{"formula": "4H-SiC", "case": "Be–Sc complex (Be_Si–Sc_Si), 4H polytype, charge -2, spin 1/2, on the hexagonal site of Si and the quasi-cubic site of Si, about Cs symmetry, nucleus: C with 3 Si at 1.84 Å and 1 Be at 1.87 Å, 2.93 Å from the atom with the most spin, mean of 2 alike", "xc": "HSE06", "smallest-magnitude principal component of the carbon-13 HFC tensor [MHz]": 10.7, "¹³C hyperfine principal value A_2 (intermediate in magnitude) [MHz]": 10.8, "principal ¹³C hyperfine coupling constant of largest magnitude [MHz]": 21.6, "core spin-polarisation contribution to the ¹³C Fermi contact term [MHz]": -3.52}
{"formula": "amorphous GaZnO_x (Ga/Zn = 1/2)", "case": "O atom (bonded to 2 Ga and 1 Zn at 1.85 to 1.96 Å), non-defective cell, melt-quench realization 4", "xc": "HSE06 on r²SCAN geometries", "remark": "such values missed their lab check; a learned potential made the glass", "electric quadrupole coupling constant C_Q of the O-17 nucleus [MHz]": 4.28}
{"formula": "C2H4 adsorbed on bare GaN(10-10)", "case": "coverage 1.01 per nm², intact", "xc": "r²SCAN+rVV10 in VASP", "remark": "not checked against measurements", "E_ad (negative values indicate attraction to the surface) [eV]": -1.78}
{"formula": "(101)-oriented alpha-cristobalite SiO2 with a silanol number of 4.9 OH/nm2 (all single silanols)", "case": "reaction O-Zr(NEtMe)3* + H → O-Zr(NEtMe)2(NMeCHMe)* + H2 (hydrogen abstraction by a radical; following O-H* + Zr(NEtMe)4 → O-Zr(NEtMe)3* + HNEtMe; the grafted Zr is bonded to one O and one OH of the surface), in-plane supercell area of 1.63 nm²", "xc": "r²SCAN+rVV10", "remark": "the saddle may be that of another motion", "zero-point vibrational energy (ZPVE) correction to the barrier from the adsorbed state [eV]": -0.05, "zero-point energy of the transition state relative to that of the isolated reactants [eV]": 0.03}
{"formula": "Ru(0001) with a (2×2) O adlayer at quarter-monolayer coverage in hcp hollows", "case": "band of the rock of CH3 bonded to N (mixed with the antisymmetric N-C stretch of CH3 bonded to N; the 2nd highest in wavenumber of 3 such; 12 modes per cell) at the reacting site after the step Hf(NMe2)4 → Hf(NMe2)3* + NMe2*, in-plane cell area of 1.0 nm²", "xc": "r²SCAN+rVV10", "remark": "such values missed their lab check in r2SCAN+rVV10; the product may have lower forms", "ω_harm (intensity-weighted mean) [cm⁻¹]": 1112, "ν̃_harm with H replaced by ²H [cm⁻¹]": 889}
{"formula": "gaseous MeN=CH2", "case": "name: N-methylmethanimine", "xc": "G0W0@ωB97X-D3(BJ)//ωB97X-D3(BJ)", "remark": "not checked against measurements", "binding energy of occupied level 8 counted down from the HOMO, degenerate levels counted once [eV]": 23.3, "binding energy of occupied level 9 counted down from the HOMO, degenerate levels counted once [eV]": 28.8}
{"formula": "amorphous InZnO_x (In/Zn = 2/1)", "case": "O atom (of those within 4 Å) whose 1s level changes most at an O vacancy holding two H (charge 0)", "xc": "LAK ΔSCF on r²SCAN geometries", "remark": "not checked against measurements; a learned potential made the glass; some sites aren't minima in HSE06; some sites include a lasting rearrangement of the glass", "ΔE_B(O 1s) relative to the O average in the defect-free film (mean of 8 sites) [eV]": -0.27, "O 1s binding energy minus its mean over O atoms in the defect-free film, lowest of 8 sites [eV]": -0.86, "O 1s core-level shift (CLS) from the mean O 1s BE of the defect-free film, maximum across 8 sites [eV]": 0.31, "1-standard-deviation spread of the O 1s XPS chemical shift over 8 sites [eV]": 0.38}
{"formula": "amorphous InGaO_x (In/Ga = 1/2)", "case": "In atom (neighbours O at 2.02, 2.07, 2.28, 2.28, 2.32 and 2.56 Å; nearest metal In at 3.07 Å; 3.96 Å from the defect) at an O vacancy (charge +2; the missing O was bonded to 1 In and 3 Ga; nearest metals Ga at 1.8 Å, Ga at 2.3 Å, In at 2.8 Å, Ga at 3.2 Å and Ga at 3.5 Å)", "xc": "r²SCAN", "remark": "not checked against measurements; a learned potential made the glass; without the cell's charged background, about 0.2 eV higher per unit of positive charge; with the core hole its sign may differ", "initial-state chemical shift of the In 1s binding energy from its mean in the defect-free film [eV]": 0.35, "initial-state indium 1s core-electron binding energy minus that of the same atom without the defect [eV]": 0.39}